With DFT (PBE), we obtain for the neutral V(N) defect (site 3 of 4) in Ge3N4 in P31c (nitrogen-rich, 28 atoms/cell) a formation energy of 2.59 eV.
With DFT (PBE), we obtain for the (11-20) surface of Cd2HgS2Se in P3m1 (6.4 Å film) an average nearest-neighbor distance of 2.534 Å, an extent of the slab's atomic coordinates along the surface normal of 4.735 Å and a min. internuclear distance of 2.489 Å.
Calculations on YNbO4(001) surface in P2/c (10.5 Å thick) with DFT (PBE) yield an ionisation energy of 7.18 eV.
Calculations on Cr2TaNbO8 in Imm2 with DFT (PBEsol) yield a volume of 10.7 Å³/atom.
With DFT (PBEsol), we obtain for a neutral Al vacancy (4-fold site) in RuCuAl4 in R-3m (24-atom cell, from the pure elements) a formation energy of 2.61 eV.
With TPSS, we obtain for RhCoAl2 in P4/mmm a density of electronic states g(E) within roughly 0.4 eV on either side of the Fermi level of 0.313 states/eV per atom, a spin polarization near the Fermi level of 27.54 % and a largest atomic spin magnetic moment of 0.381 μB.
With AM05, we obtain for InAl3As4 in Amm2 a computed E_gap of 1.16 eV.
Calculations on the Sn(Al) defect in Pt2CuAl in P4/mmm (12.5% Sn-doped) with DFT (PBE) yield a density of electronic states g(E) within roughly 0.4 eV on either side of the Fermi level of 0.218 states/eV per atom.
Calculations on the (010) surface of In2GaPAs2 in Cm (6.2 Å film) with DFT (PBEsol) yield a computed E_gap of 0.38 eV.
Calculations on ZrPtS2Se2 in Pm with HSE06@PBE yield a computed E_gap of 0.98 eV.
With PBE+D3(BJ), we obtain for HfTi3N4Cl4 in Cmm2 a volume of 17.2 Å³/atom.
With revTPSS, we obtain for the Si(Al) defect (site 1 of 2) in C14 ZrAl2 in P6_3/mmc (1 in every 24 substituted) a density of electronic states g(E) within roughly 0.4 eV on either side of the Fermi level of 0.369 states/eV per atom.
With HSE06 hybrid DFT, we obtain for VNbO5 in Pmc2_1 a computed E_gap of 2.67 eV.
With DFT-LDA, we obtain for the neutral V(Se) defect in ZrSeTe in P3m1 (27-atom supercell) a density of electronic states g(E) within roughly 0.4 eV on either side of the Fermi level of 0.370 states/eV per atom.
With r2SCAN meta-GGA, we obtain for NbZrCN in P4/mmm a computed E_gap of 0.00 eV.
With DFT (PBEsol), we obtain for Si2GeN4(010) surface in P2_1/m (5.9 Å thick) a CBM depth below vacuum of 4.55 eV.